Task: estimate the r²SCAN with HSE06 band edges result for β-Ga<sub>2</sub>O<sub>3</sub>(100) covered by Y (remark: this method failed its lab check).
Answer: electron injection barrier 0.03 eV and hole injection barrier 4.15 eV

Q: What does r²SCAN with HSE06 band edges give for GaN(000-1) covered by Zr<sub>3</sub>Fe (remark: this method failed its lab check)?
A: The electron injection barrier is -0.37 eV and the hole injection barrier is 3.53 eV.

Q: What does r²SCAN with HSE06 band edges give for AlGaSb<sub>2</sub>(001) covered by Nb<sub>5</sub>Si<sub>3</sub> (remark: this method failed its lab check)?
A: The electron injection barrier is 0.62 eV and the hole injection barrier is 0.23 eV.

Q: What does r²SCAN with HSE06 band edges give for β-Ga<sub>2</sub>O<sub>3</sub>(001) covered by Mo<sub>2</sub>S<sub>3</sub> (remark: this method failed its lab check)?
A: The electron injection barrier is 0.41 eV and the hole injection barrier is 3.77 eV.

Task: estimate the r²SCAN+rVV10 with HSE06 band edges result for Ni(001) on BaWO4(001) (scheelite structure).
Answer: electron injection barrier 2.02 eV

Task: estimate the r²SCAN+rVV10 with HSE06 band edges result for the TiTe<sub>2</sub>/WS<sub>2</sub> monolayer contact (remark: this method failed a lab check: a barrier's change between two contacts, against spectra).
Answer: electron injection barrier 1.158 eV and hole injection barrier 0.909 eV

Q: What does r²SCAN with HSE06 band edges give for 6H-SiC(000-1) covered by CaGe (remark: this method failed its lab check)?
A: The electron injection barrier is 2.18 eV and the hole injection barrier is 0.73 eV.

Q: What does r²SCAN with hybrid band edges give for an a-Pr<sub>0.7</sub>Ta<sub>0.3</sub>O<sub>1.8</sub> gate dielectric on GaN (remark: a learned potential made the glass; this method failed a lab check: barrier for electrons; 4f levels left out)?
A: The conduction-band edge of Pr<sub>0.7</sub>Ta<sub>0.3</sub>O<sub>1.8</sub> above that of GaN is 1.675 eV.